Calculated properties

1. amorphous In-Ga-Zn oxide (In:Ga:Zn = 10:1:1), In atom (bonded to 6 O; 3.78 Å from the defect) at an O vacancy (charge 0; the missing O was bonded to 3 In; nearest metals In at 2.1 Å, In at 2.2 Å, In at 2.8 Å, In at 3.6 Å and In at 3.6 Å): r²SCAN (remark: not checked against measurements; a learned potential made the glass; it may ionize in a larger cell; includes a lasting rearrangement of the glass; with the core hole its sign may differ) initial-state In 1s binding-energy shift (relative to its element's mean in the defect-free film) -0.28 eV, initial-state In 1s binding-energy shift (relative to the same atom without the defect) -0.40 eV
2. amorphous 1:3:6 indium-gallium-zinc oxide, In atom (bonded to 5 O; 3.25 Å from the defect) at interstitial H (charge +1; as a hydroxyl; nearest metals Ga at 2.5 Å, Zn at 2.6 Å, In at 3.0 Å, Zn at 3.0 Å and Zn at 3.1 Å): r²SCAN (remark: not checked against measurements; a learned potential made the glass; without the cell's charged background, about 0.2 eV higher per unit of positive charge; with the core hole its sign may differ) initial-state In 1s binding-energy shift (relative to its element's mean in the defect-free film) 0.23 eV, initial-state In 1s binding-energy shift (relative to the same atom without the defect) 0.07 eV